Simulation summary

B3LYP-D4/C-PCM gives Si–Ge oxidation by H₂O₂(aq) in SiGe modeled as the Si(OH)₃-Ge(SiH₃)₃ cluster (reactants plus 3 explicit H2O, etchant conc. 1 M, multistep oxidative route) (remark: this method missed its lab check; ωB97M-V's barriers for Ge and SiGe are far above those from measured etch rates) a Gibbs energy rise at 25 °C (between the two points that set ωB97M-V's barrier) of 74.0 kJ/mol.
B3LYP-D4/C-PCM gives the aqueous AlF₂(H₂O)-OAl(OH)₂(H₂O) + H₂O₂ reaction (Al–O cleaved, etchant O–O bond preserved, Al₂O₃ cluster model) (plus 3 explicit H2O, etchant conc. 1 M, route beginning with attachment of the incoming group to the metal) (remark: this method missed its lab check; the metal has fewer neighbors than in many solids, so may react far more easily than its film; the metal may hold too few waters; ωB97M-V's barriers on metals are below measured ones; forms with a further bridge, which can be much lower, were left out) a Gibbs energy rise at 25 °C (between the two points that set ωB97M-V's barrier) of 64.8 kJ/mol.
B3LYP-D4/C-PCM predicts that the aqueous cleavage of the Hf-N bond of Hf(OH)3-NHHf(OH)3 (a cluster model of the oxidised surface of a nitride of Hf) by H3PO4 (3 further explicit waters, etchant at 1 mol/L, a path on which the metal first binds the new group) (remark: this method missed its lab check; another path, with a much lower barrier, may be taken instead; rough, as its top isn't a saddle; the metal has fewer neighbors than in many solids, so may react far more easily than its film; the metal may hold too few waters; ωB97M-V's barriers on metals are below measured ones; forms with a further bridge, which can be much lower, were left out) has a Gibbs energy rise at 25 °C (between the two points that set ωB97M-V's barrier) of 61.8 kJ/mol.
B3LYP-D4/C-PCM predicts that the aqueous cleavage of the Ge-Si bond of Ge(OH)-Si at a corner of a ten-atom cage cut from silicon and capped with H, as on a (111) face, with Si elsewhere (a cluster model of SiGe) by F⁻ (direct reaction in 1 M etchant without forming an adduct, 3 extra explicit solvent waters) (remark: this method missed its lab check; ωB97M-V's barriers for Ge and SiGe are far above those from measured etch rates) has a Gibbs energy rise at 25 °C (between the two points that set ωB97M-V's barrier) of 148.0 kJ/mol.
B3LYP-D4/C-PCM predicts that aqueous OH⁻ cleavage of the Si-Sb bond of the SiF₃-SbH₂ cluster, a model of antimony-doped silicon (1 M etchant, 3 more waters treated explicitly, associative channel) (remark: this method missed its lab check) has a Gibbs energy rise at 25 °C (between the two points that set ωB97M-V's barrier) of 29.4 kJ/mol.